According to r2SCAN+rVV10, a substitutional Ni impurity at the Bi site in BiSbTe3 [P2/m] (an ordered alloy) has a nickel Bader net charge at a total defect charge of -1 of 0.47 e and a nickel Bader net charge at a total defect charge of -3 of -0.02 e.
According to DFT (r2SCAN), Ni on Al's site in InAl3P4 [P-43m] (an ordered alloy) has a nickel Bader net charge at a total defect charge of +2 of 0.31 e, a nickel Bader net charge at a total defect charge of 0 of 0.48 e, a nickel Bader net charge at a total defect charge of -1 of 0.49 e and a nickel Bader net charge at a total defect charge of -2 of 0.28 e.